Calculated properties

MnTi4S8 (C2/m, No. 12); DFT-r2SCAN; incompressibility: 53 GPa
Na4PdP2S8 (P-1, No. 2); r²SCAN+SOC; spin splitting of the valence band: 0.00 meV; spin-splitting coefficient α_VB: 0.00 eV Å; spin splitting of the conduction band: 0.00 meV; coefficient α of the linear-in-k spin splitting in the conduction band: 0.00 eV Å